DFT results

Q: What does PET-OMAD-S (machine-learned potential) give for tetragonal Al<sub>2</sub>GeS (I-42d)?
A: The elastic constant C44 is 38.25 GPa, the Poisson's ratio (Hill average) is 0.295, the longitudinal speed of sound in a polycrystal is 5.847 km/s, the transverse speed of sound in a polycrystal is 3.152 km/s and the elastic Debye temperature is 374.8 K.

Task: estimate the HISS+SOC result for LaHf2Ni (P4/mmm).
Answer: calculated band gap 0.00 eV

Q: What does GGA-PBEsol give for rhombohedral ordered ZnS<sub>0.25</sub>Se<sub>0.5</sub>Te<sub>0.25</sub> (R3m)?
A: The elastic constant C13 is 36.96 GPa, the elastic constant C33 is 116.6 GPa, the elastic constant C44 is 24.23 GPa, the Poisson's ratio (Hill average) is 0.303, the longitudinal speed of sound in a polycrystal is 4.367 km/s and the transverse speed of sound in a polycrystal is 2.321 km/s.

Q: What does r²SCAN give for hexagonal Ti<sub>4</sub>AuSiC<sub>2</sub> (P-6m2)?
A: The resistivity from phonons at 300 K (in the basal plane) is 36.26 μΩ cm, the resistivity from phonons at 300 K (along c) is 70.56 μΩ cm, the electron-phonon coupling constant λ is 0.887 and the electrons' mean free path at 300 K is 5.521 nm.